Computed values

We ran r2SCAN on Ca3Ga4O9 (space group Cmm2) and found that its density is 4.24 g/cm³, its energy above competing phases is -5 meV/atom and its cohesive energy is 5.27 eV/atom.
When triclinic Ba2La2MgTi3O12 (space group P1) is calculated with r2SCAN, the lattice thermal conductivity along a at 300 K by the Boltzmann equation in r2SCAN is 1.56 W/(m K), the lattice thermal conductivity along b at 300 K by the Boltzmann equation in r2SCAN is 1.51 W/(m K), the lattice thermal conductivity along c at 300 K by the Boltzmann equation in r2SCAN is 1.86 W/(m K), the free path beyond which half of the heat is carried at 300 K by the Boltzmann equation in r2SCAN is 5.9 nm, the mean lattice thermal conductivity with one isotope of each element at 300 K by the Boltzmann equation in r2SCAN is 1.65 W/(m K) and the share of the heat-carrying phonons' scattering that is by four-phonon collisions at 300 K by the Boltzmann equation in r2SCAN is 17.9 %.
We ran Meep, on r2SCAN+rVV10 with the gap of HSE06 on rhombohedral AgTaWO6 (space group R3) and found that its efficiency of a flat lens's zone at 633 nm is 51.3 %.
We ran r2SCAN on ZrTe2O8 (space group C2/c) and found that its energy of formation is -1.66 eV/atom.